DFT results

With LDA, we obtain for AlPOTe2Se in P1, no. 1 a me* of 0.81 m_0.

Calculations on MgZn5SSe5 in Cm, no. 8 with LDA yield a me* of 0.09 m_0.